## CaAs (P63/mmc), hexagonal wurtzite as starting point
r2SCAN results
heat of formation: -0.74 eV atom⁻¹

## WPtS3Se (Pm)
r2SCAN+rVV10 results
DOS near E_F (about ±0.2 eV): 0.374 states/eV per atom

## Fe3B (triiron boride) (Pnma), uniaxial strain ∥ [001]: +1%
PBEsol results
cell volume per atom: 9.3 Å3/atom

## Ta2WGe2 (P4/mbm)
PBEsol results
single-crystal elastic constant C33: 283.8 GPa
single-crystal elastic constant C44: 138.0 GPa
ν (Hill average): 0.293
v_L (polycrystal): 4.977 km/s
isotropic aggregate V_S: 2.693 km/s
elastic Debye temperature θ_D: 356.2 K

## U3O8 (triuranium octoxide) (P-31m), sheared by +1.8% between the [1-100] and [11-20] axes
PBEsol results
magnetic moment per atom: 0.18 μ_B/atom

## RuSi (Fm-3m)
PBEsol results
DOS near E_F (about ±0.2 eV): 0.392 states/eV per atom
total-energy difference E − E_P4/nmm: 515.3 meV/atom

## PbCdSe2 (C2/m), on the lattice of PbHgSe2
HSE06 results
theoretical E_g^dir: 1.701 eV

## AuZnInSe3 (Cm), P1 ordering, 57% unlike pairs
PET-OMAD-S (machine-learned potential) results
heat of formation: -0.38 eV atom⁻¹